Q: What does rev-vdW-DF2 give for AlInGa6Te6Se2 (space group No. 8)?
A: The mixing energy relative to InGa$_{3}$Te$_{3}$Se and AlGa$_{3}$Te$_{3}$Se in the P3m1 structure is -4.780 meV atom⁻¹.